DFT results

* wurtzite AlN in P6₃mc, Ca at the Al position (CaAl), global-minimum configuration found for each charge state: HSE06 (remark: not checked against measurements) donor level (+1/0) above Ev 0.48 eV, pressure derivative of the (+1/0) level position above the valence-band maximum -2 meV/GPa, pressure coefficient of the (+1/0) transition level relative to the conduction band, as depth below the CBM 45 meV/GPa
* near-interfacial nitrogen vacancy in the Si₃N₄/Si(111) system, d = 1.2 Å from interface 2 into a-Si₃N₄, local coordination 3 × Si: HSE06 (remark: one site in one model; this method missed its lab check) ε(0/-1) − E_VBM, a-Si₃N₄ 2.33 eV, depth of the (0/-1) defect level below the conduction band edge of amorphous Si₃N₄ 2.12 eV
* low-density a-InGaZnO₄ (ρ = 5.53 g/cm³), O atom (bonded to 3 In and 1 Zn; 3.68 Å from the defect) at interstitial H (charge -1; as a hydroxyl; nearest metals Ga at 2.4 Å, In at 2.6 Å, In at 2.8 Å, Ga at 2.8 Å and In at 2.8 Å): LAK on r²SCAN geometries (remark: such values missed their lab check; a learned potential made the glass; the structure isn't a minimum in HSE06; metals trap two of the electrons, and in HSE06 such forms are almost never as stable as charge +1; includes a lasting rearrangement of the glass; the sign means little, as η is near 1) nuclear quadrupole coupling constant C_Q of ¹⁷O 3.67 MHz
* CoSi in P2₁3, Ta at the Co position (TaCo): RPBE (remark: not checked against measurements; it's magnetic in only some functionals) formation energy relative to the most stable Ta site in the extreme Co-rich limit, where a native defect has zero formation energy 3.16 eV, formation energy relative to the most stable Ta site in the extreme Si-rich limit, where a native defect has zero formation energy 0.00 eV, ΔEf relative to the most stable Ta site (midpoint chemical potentials) 1.43 eV
* dissociation of gaseous VCl into V and Cl atoms: B2GP-PLYP-D3(BJ)//ωB97X-D3(BJ) (remark: not checked against measurements; a ground state's spin is unsure) ΔE_diss(0 K) 4.18 eV
* the gas-phase dissociation VBr2⁺ → VBr + Br⁺: ωB97M-V//ωB97X-D3(BJ) (remark: not checked against measurements) ΔE_diss(0 K) 6.68 eV
* half-Heusler MgAuSn in F-43m: r2SCAN (remark: not checked against measurements) Mg s-state weight in the summed PDOS at EF 2 %, percentage Mg p character of the projected density of states at the Fermi level 5 %, Au s-state weight in the summed PDOS at EF 3 %, percentage Au p character of the projected density of states at the Fermi level 11 %, Au d contribution to the projected density of states at the Fermi level 8 %, Sn s-state weight in the summed PDOS at EF 4 %
* gas-phase dissociative ionization e⁻ + SiEtCl3 → SiCl3⁺ + C2H5 + 2 e⁻: r²SCAN-D4//ωB97X-D3(BJ) (remark: not checked against measurements) thermodynamic energy threshold E_thr at 0 K 11.47 eV